Computed values

MoMgF6 (P-31c, no. 163) by HSE06 → computed band-gap energy 2.4 eV
TcCs2H9 (P-62m, no. 189) by HSE06 → computed band-gap energy 5.8 eV
ZnRhNi3 (P21/m, no. 11) by r²SCAN → computed band-gap energy 0.0 eV
La4Ni3Bi8 (P-4m2) by r2SCAN+rVV10 → computed band-gap energy 0.0 eV
C6H10INO2 (P-1, no. 2) by r2SCAN+rVV10 → computed band-gap energy 4.0 eV
Cd2AgCs3F9 (P-3m1, no. 164) by r²SCAN → computed band-gap energy 0.0 eV
SrCsH2F (P4/mmm, no. 123) by HSE06 → computed band-gap energy 3.8 eV
SnPuCsF6 (P1, no. 1) by HSE06 → computed band-gap energy 3.7 eV